| compound | symmetry | case | theory | remark | energy of formation [eV] |
|---|---|---|---|---|---|
| Ca3Pd2In3Ge | P31m, no. 157 | neutral In antisite on the Ca site, 27-atom cell, from the pure elements | DFT (LDA) | doubtful: it includes the strain energy of another functional's geometry | 1.4 |